BP4O7N3 in Cc | G₀W₀@r2SCAN | calculated direct QP gap (G₀W₀+SOC) 9.12 eV | calculated energy of the minimum direct gap above Eg in G₀W₀ with SO coupling 0.29 eV
CaI3Na in No. 148 | G₀W₀@r2SCAN (with r2SCAN's spin-orbit coupling added) | calculated direct QP gap (G₀W₀+SOC) 5.91 eV | calculated energy of the minimum direct gap above Eg in G₀W₀ with SO coupling 0.00 eV
BaGa2Mg2N4 in No. 8 | G₀W₀@r2SCAN (with r2SCAN's spin-orbit coupling added) | calculated direct QP gap (G₀W₀+SOC) 3.45 eV | calculated energy of the minimum direct gap above Eg in G₀W₀ with SO coupling 0.00 eV
BeP2Si in No. 21 | G₀W₀@r2SCAN | calculated direct QP gap (G₀W₀+SOC) 2.12 eV | calculated energy of the minimum direct gap above Eg in G₀W₀ with SO coupling 0.04 eV
CsIO3 (cesium iodate) in No. 160 | G₀W₀@r2SCAN (with r2SCAN's spin-orbit coupling added) | calculated direct QP gap (G₀W₀+SOC) 5.33 eV | calculated energy of the minimum direct gap above Eg in G₀W₀ with SO coupling 0.00 eV
ordered CaSn0.5Ge0.5Te2 in No. 6 | G₀W₀@r2SCAN (with r2SCAN's spin-orbit coupling added) | calculated direct QP gap (G₀W₀+SOC) 0.97 eV | calculated energy of the minimum direct gap above Eg in G₀W₀ with SO coupling 0.00 eV
zinc-blende BP in F-43m | G₀W₀@r2SCAN | calculated direct QP gap (G₀W₀+SOC) 4.52 eV | calculated energy of the minimum direct gap above Eg in G₀W₀ with SO coupling 2.38 eV
CaRe2O8 (calcium perrhenate) in No. 198 | G₀W₀@r2SCAN (with r2SCAN's spin-orbit coupling added) | calculated direct QP gap (G₀W₀+SOC) 7.77 eV | calculated energy of the minimum direct gap above Eg in G₀W₀ with SO coupling 0.02 eV
ZrSi2O6 in C2/c | G₀W₀@r2SCAN (with r2SCAN's spin-orbit coupling added) | calculated direct QP gap (G₀W₀+SOC) 8.42 eV | calculated energy of the minimum direct gap above Eg in G₀W₀ with SO coupling 0.14 eV
ordered LiIn0.75Al0.25Si in No. 215 | G₀W₀@r2SCAN (with r2SCAN's spin-orbit coupling added) | calculated direct QP gap (G₀W₀+SOC) 0.78 eV | calculated energy of the minimum direct gap above Eg in G₀W₀ with SO coupling 0.02 eV
Bi2CaNa4 in No. 122 | G₀W₀@r2SCAN (with r2SCAN's spin-orbit coupling added) | calculated direct QP gap (G₀W₀+SOC) 1.03 eV | calculated energy of the minimum direct gap above Eg in G₀W₀ with SO coupling 0.00 eV
PbSSeSr in No. 123 | G₀W₀@r2SCAN (with r2SCAN's spin-orbit coupling added) | calculated direct QP gap (G₀W₀+SOC) 0.78 eV | calculated energy of the minimum direct gap above Eg in G₀W₀ with SO coupling 0.00 eV
ZnGeN2 in I-42d | G₀W₀@r2SCAN (with r2SCAN's spin-orbit coupling added) | calculated direct QP gap (G₀W₀+SOC) 3.15 eV | calculated energy of the minimum direct gap above Eg in G₀W₀ with SO coupling 0.00 eV
O2Sb2Sr5 in No. 46 | G₀W₀@r2SCAN (with r2SCAN's spin-orbit coupling added) | calculated direct QP gap (G₀W₀+SOC) 2.43 eV | calculated energy of the minimum direct gap above Eg in G₀W₀ with SO coupling 0.07 eV
Ga4N4OZn in No. 36 | G₀W₀@r2SCAN (with r2SCAN's spin-orbit coupling added) | calculated direct QP gap (G₀W₀+SOC) 3.11 eV | calculated energy of the minimum direct gap above Eg in G₀W₀ with SO coupling 0.00 eV
Cs4Sb2Zn in No. 166 | G₀W₀@r2SCAN (with r2SCAN's spin-orbit coupling added) | calculated direct QP gap (G₀W₀+SOC) 2.04 eV | calculated energy of the minimum direct gap above Eg in G₀W₀ with SO coupling 0.07 eV
B6MgSi2 in No. 160 | G₀W₀@r2SCAN | calculated direct QP gap (G₀W₀+SOC) 3.32 eV | calculated energy of the minimum direct gap above Eg in G₀W₀ with SO coupling 0.21 eV
B3F5O2 in No. 9 | G₀W₀@r2SCAN | calculated direct QP gap (G₀W₀+SOC) 13.54 eV | calculated energy of the minimum direct gap above Eg in G₀W₀ with SO coupling 0.00 eV
wurtzite magnesium telluride | G₀W₀@r2SCAN (with r2SCAN's spin-orbit coupling added) | calculated direct QP gap (G₀W₀+SOC) 3.88 eV | calculated energy of the minimum direct gap above Eg in G₀W₀ with SO coupling 0.00 eV
As2O7Si2 in No. 5 | G₀W₀@r2SCAN (with r2SCAN's spin-orbit coupling added) | calculated direct QP gap (G₀W₀+SOC) 8.09 eV | calculated energy of the minimum direct gap above Eg in G₀W₀ with SO coupling 0.45 eV
O6TiZr2 in No. 60 | G₀W₀@r2SCAN (with r2SCAN's spin-orbit coupling added) | calculated direct QP gap (G₀W₀+SOC) 5.47 eV | calculated energy of the minimum direct gap above Eg in G₀W₀ with SO coupling 0.14 eV
CdPb2S3 in No. 164 | G₀W₀@r2SCAN (with r2SCAN's spin-orbit coupling added) | calculated direct QP gap (G₀W₀+SOC) 1.12 eV | calculated energy of the minimum direct gap above Eg in G₀W₀ with SO coupling 0.00 eV
SrSiTeO6 in P312 | G₀W₀@r2SCAN (with r2SCAN's spin-orbit coupling added) | calculated direct QP gap (G₀W₀+SOC) 6.88 eV | calculated energy of the minimum direct gap above Eg in G₀W₀ with SO coupling 0.20 eV
K2TaSbO6 in P4/mmm | G₀W₀@r2SCAN (with r2SCAN's spin-orbit coupling added) | calculated direct QP gap (G₀W₀+SOC) 3.54 eV | calculated energy of the minimum direct gap above Eg in G₀W₀ with SO coupling 0.74 eV